Simulation summary

With DFT (LDA), we obtain for the (100) facet of intermetallic Au3Bi in Pmmn (11.6 Å film) (remark: doubtful: it includes the strain energy of another functional's geometry) a surface energy of 1.02 J/m2.

Calculations on the (100) facet of intermetallic CePd2Ga2 in P4/nmm (4.2 Å film) with DFT-PBEsol yield a surface energy of 1.28 J/m2.

Calculations on the (100) surface of GeSiO4 in Cmmm (15.3 Å film) with DFT-PBE yield a surface energy of 1.01 J/m2.

With PET-OMat-S (machine-learned potential), we obtain for the (010) facet of intermetallic MnFe2 in Cmmm (8.0 Å film) a surface energy of 2.45 J/m2.

With DFT-PBEsol, we obtain for the (001) facet of scheelite-type MoCaO4 in I41/a (11.3 Å film) a surface energy of 0.47 J/m2.

Calculations on the (010) facet of In2ScAlN4 (indium scandium aluminum nitride) in Cm (5.2 Å film) with PET-OMat-S+D3(BJ) (machine-learned potential) yield a surface energy of 1.77 J/m2.

Calculations on the (11-20) facet of GaAl3O6 (gallium aluminum oxide) in R-3 (7.3 Å film) with PET-MAD-S 1.6 (machine-learned potential) yield a surface energy of 1.77 J/m2.

Calculations on the (10-10) facet of intermetallic TiNbRu4Al2 in R-3m (3.7 Å film) with DFT-PBE (remark: doubtful: it includes the strain energy of another functional's geometry) yield a surface energy of 2.65 J/m2.

Calculations on the (100) facet of intermetallic Mg4PdZn in C2/m (10.1 Å film) with PET-OMat-S (machine-learned potential) yield a surface energy of 0.66 J/m2.

With DFT-PBEsol, we obtain for the (110) facet of tetragonal zircon VBiO4 (10.5 Å film) (remark: doubtful: it includes the strain energy of another functional's geometry) a surface energy of 0.54 J/m2.

Calculations on the (11-20) facet of HgCdSeTe in P3m1 (11.4 Å film) with PBE+D3 (remark: doubtful: it includes the strain energy of another functional's geometry) yield a surface energy of 0.26 J/m2.

With PET-OMAD-S (machine-learned potential), we obtain for the (001) facet of rock-salt HfC in Fm-3m (16.3 Å film) a surface energy of 1.91 J/m2. Experiment gives HfC (phase not stated) a mean surface energy of 2.13 J/m² (1723 K, multiphase equilibrium).

With DFT-PBEsol, we obtain for the (010) facet of Nb2ZrCN2 in Immm (6.7 Å film) a surface energy of 1.53 J/m2.

Calculations on the (11-20) facet of rhombohedral Bi in R-3m (9.2 Å film) with DFT-PBE yield a surface energy of 0.31 J/m2. Experiment gives Bi (phase not stated) a mean surface energy of 0.55 J/m² (523 K).

With PET-OMat-S (machine-learned potential), we obtain for the (110) facet of intermetallic FeIrAl2 in Fm-3m (8.3 Å film) a surface energy of 1.92 J/m2.

With DFT-PBE, we obtain for the (110) facet of zinc-blende GaN in F-43m (8.1 Å film) (remark: doubtful: it includes the strain energy of another functional's geometry) a surface energy of 1.89 J/m2.

With DFT-r2SCAN, we obtain for the (11-20) facet of Ag2F (silver fluoride) in P-3m1 (7.2 Å film) (remark: doubtful: it includes the strain energy of another functional's geometry) a surface energy of 0.77 J/m2.

With PET-MAD-S 1.6+D3(BJ) (machine-learned potential), we obtain for the (100) surface of TeSe in C2 (11.0 Å film) a surface energy of 0.52 J/m2.

Calculations on the (10-10) surface of Hg3Zn2CdS3Se3 in P31m (12.4 Å film) with DFT (LDA) (remark: doubtful: it includes the strain energy of another functional's geometry) yield a surface energy of 0.45 J/m2.

Calculations on the (010) facet of intermetallic Nb2WMo3 in Cmm2 (9.0 Å film) with DFT-PBE (remark: doubtful: it includes the strain energy of another functional's geometry) yield a surface energy of 2.58 J/m2.

With PET-OMat-S (machine-learned potential), we obtain for the (110) facet of B2 LiMg in Pm-3m (9.7 Å film) a surface energy of 0.61 J/m2.

With optB86b-vdW, we obtain for the (010) facet of Ta2O5 (tantalum oxide) in Pmmn (19.7 Å film) (remark: doubtful: it includes the strain energy of another functional's geometry) a surface energy of 0.93 J/m2.

Calculations on the (110) facet of Na2SeO in P4/mmm (8.2 Å film) with MACE-MPA-0 (machine-learned potential) yield a surface energy of 0.34 J/m2.

With MACE-MPA-0 (machine-learned potential), we obtain for the (100) facet of PbSn4Se5 (lead tin selenide) in I4/mmm (8.6 Å film) a surface energy of 0.16 J/m2.

With PBE+D4, we obtain for the (100) facet of beta-Ga2O3 (6.1 Å film) (remark: doubtful: it includes the strain energy of another functional's geometry) a surface energy of 0.83 J/m2.

Calculations on the (010) facet of PtNiGe2 (platinum nickel germanide) in Pmc21 (12.1 Å film) with DFT-PBEsol (remark: doubtful: it includes the strain energy of another functional's geometry) yield a surface energy of 1.88 J/m2.

With ADP (force field), we obtain for the (0001) surface of alpha-Zr in P63/mmc (12.9 Å film) a surface energy of 0.90 J/m2. As measured, Zr (α (hcp), P63/mmc) has a mean surface energy of 1.9 J/m².

Calculations on the (010) facet of HfSiO4 in Cmmm (9.8 Å film) with revPBE (remark: doubtful: it includes the strain energy of another functional's geometry) yield a surface energy of 1.18 J/m2.

With CHGNet 0.3.0 (machine-learned potential), we obtain for the (11-20) facet of Si3C in P3m1 (5.1 Å film) a surface energy of 0.84 J/m2.

With DFT-PBE, we obtain for the (0001) facet of NaMo3Se3 (sodium molybdenum selenide) in P63/m (11.3 Å film) a surface energy of 0.88 J/m2.

Calculations on the (11-20) surface of HfNbC2 in R-3m (8.0 Å film) with SevenNet-0 (machine-learned potential) yield a surface energy of 2.90 J/m2.

With LAK, we obtain for the (110) facet of NbNO in I41md (5.6 Å film) (remark: doubtful: it includes the strain energy of another functional's geometry) a surface energy of 1.33 J/m2.